{"compound": "orthorhombic GeSiCSn", "space_group": "Pmn2_1", "method": "DFT-PBEsol", "unit-cell edge length a [Å]": 3.729, "length of lattice vector b [Å]": 7.398, "unit-cell edge length c [Å]": 5.273, "mass density [g/cm³]": 5.284, "average distance from each atom to its closest neighbor [Å]": 2.079, "minimum distance from C to its nearest neighbors [Å]": 1.879}
{"compound": "monoclinic HfMn3Fe3SiGe5", "space_group": "P2", "system": "(100) biaxial strain, ε = -0.8%", "method": "DFT-PBEsol", "unit-cell edge length a [Å]": 4.950, "length of lattice vector b [Å]": 7.895, "unit-cell edge length c [Å]": 4.920, "mass density [g/cm³]": 8.925, "average distance from each atom to its closest neighbor [Å]": 2.458, "minimum distance from Ge to its nearest neighbors [Å]": 2.424}
{"compound": "orthorhombic SnPbSeTe", "space_group": "Pmn2_1", "system": "P = 1.5 GPa", "method": "rev-vdW-DF2", "unit-cell edge length a [Å]": 4.397, "length of lattice vector b [Å]": 11.94, "unit-cell edge length c [Å]": 4.518, "mass density [g/cm³]": 7.455, "average distance from each atom to its closest neighbor [Å]": 2.912, "minimum distance from Sn to its nearest neighbors [Å]": 2.758}
{"compound": "InGaAlP3", "space_group": "P3m1", "system": "+2% biaxial strain in the (0001) plane", "method": "DFT-PBEsol", "unit-cell edge length a [Å]": 4.031, "unit-cell edge length c [Å]": 9.623, "mass density [g/cm³]": 3.733, "average distance from each atom to its closest neighbor [Å]": 2.398, "minimum distance from Ga to its nearest neighbors [Å]": 2.369, "longest Ga–X distance (X = first-shell neighbor) [Å]": 2.437}
{"compound": "tetragonal LaCu2Sn2", "space_group": "P4/nmm", "method": "DFT (r2SCAN)", "unit-cell edge length a [Å]": 4.492, "unit-cell edge length c [Å]": 10.64, "mass density [g/cm³]": 7.784, "average distance from each atom to its closest neighbor [Å]": 2.756, "minimum distance from La to its nearest neighbors [Å]": 3.396, "longest La–X distance (X = first-shell neighbor) [Å]": 3.570, "measured": "a = 4.485, c = 10.523 Å (CaBe2Ge2 type)"}
{"compound": "trigonal InGaAlN3", "space_group": "P3m1", "method": "DFT-PBEsol", "unit-cell edge length a [Å]": 3.258, "unit-cell edge length c [Å]": 8.081, "mass density [g/cm³]": 5.666, "average distance from each atom to its closest neighbor [Å]": 1.950}
{"compound": "orthorhombic Hf2NiCu", "space_group": "Amm2", "system": "(001) biaxial strain, ε = -0.5%", "method": "DFT-PBEsol", "unit-cell edge length a [Å]": 4.046, "length of lattice vector b [Å]": 3.210, "unit-cell edge length c [Å]": 9.856, "mass density [g/cm³]": 12.44, "average distance from each atom to its closest neighbor [Å]": 2.604, "minimum distance from Cu to its nearest neighbors [Å]": 2.546}
{"compound": "cubic RbAu", "space_group": "Pm-3m", "method": "DFT-PBE", "unit-cell edge length a [Å]": 4.196, "mass density [g/cm³]": 6.348, "average distance from each atom to its closest neighbor [Å]": 3.634, "minimum distance from Au to its nearest neighbors [Å]": 3.634, "longest Au–X distance (X = first-shell neighbor) [Å]": 3.634, "measured": "a = 4.093 Å (CsCl type), density = 6.78 g/cm³ (CsCl type)"}